{"compound": "Pd3Pt3CoAl2", "space_group": "Cm", "method": "DFT-r2SCAN", "maximum local spin moment [Bohr magnetons]": 2.098}
{"compound": "FrMnBr₃(101̄0) surface", "space_group": "P6₃/mmc", "system": "t_film = 13.2 Å", "method": "DFT-HSE06", "remark": "not the ground state", "maximum local spin moment [Bohr magnetons]": 4.651}
{"compound": "Fe2O3", "space_group": "R-3c", "method": "HISS", "maximum local spin moment [Bohr magnetons]": 0.945, "expt.": "ordered moment = 5 μB (α, corundum, for Fe)"}
{"compound": "Fr3FeF6", "space_group": "Fm-3m", "system": "(110) surface, 6.8 Å film", "method": "DFT-PBEsol", "maximum local spin moment [Bohr magnetons]": 3.995}
{"compound": "NaAgN₂O₄", "space_group": "Fdd2", "system": "neutral O vacancy (3-fold site), 32 atoms per supercell", "method": "DFT-r2SCAN", "remark": "doubtful: two programs disagree under PBEsol", "maximum local spin moment [Bohr magnetons]": 0.773}
{"compound": "U₄O₈Br₃Cl", "system": "free-standing 2D crystal", "method": "DFT-r2SCAN", "maximum local spin moment [Bohr magnetons]": 0.857, "E_mix (reference: UO₂Br and UO₂Cl sheets of the same type) [meV atom⁻¹]": -2.361}
{"compound": "Zr3N4", "space_group": "R-3m", "system": "neutral Zr vacancy (6-fold site), 28-atom cell", "method": "DFT-PBEsol", "maximum local spin moment [Bohr magnetons]": 0.000}
{"compound": "LiFePb₂O₆", "system": "(010)-oriented slab, thickness ≈ 8 Å, indices referred to the ordered cell, Sn substituted for the outermost Pb", "method": "DFT (LDA)", "maximum local spin moment [Bohr magnetons]": 3.837}
{"compound": "Ba₂MnB₂O₆", "space_group": "C2/m", "method": "r²SCAN+rVV10", "remark": "not the ground state", "maximum local spin moment [Bohr magnetons]": 4.417}
{"compound": "elpasolite-type K2LiFeF6", "space_group": "Fm-3m", "method": "r²SCAN+rVV10", "maximum local spin moment [Bohr magnetons]": 4.162}
{"compound": "RuI₃", "space_group": "P3̄1m", "system": "free-standing 2D crystal, 1-layer-thick film", "method": "rVV10", "maximum local spin moment [Bohr magnetons]": 0.680}
{"compound": "rutile NiF₂", "space_group": "P4₂/mnm", "method": "DFT-r2SCAN", "maximum local spin moment [Bohr magnetons]": 1.740, "expt.": "ordered moment = 2 μB (rutile, for Ni)"}
{"compound": "ZnMoF₆", "space_group": "C2/m", "method": "HSE03", "maximum local spin moment [Bohr magnetons]": 1.748}
{"compound": "Fr₂PdBr₆", "space_group": "Fm3̄m", "system": "neutral Fr vacancy, 36 atoms per supercell", "method": "DFT-PBEsol", "maximum local spin moment [Bohr magnetons]": 0.039}
{"compound": "Sc2Mn2O7", "space_group": "Fd-3m", "method": "DFT-PBEsol", "maximum local spin moment [Bohr magnetons]": 2.552}
{"compound": "Mg₂CoWO₆", "space_group": "R3", "method": "AM05+U", "maximum local spin moment [Bohr magnetons]": 2.709}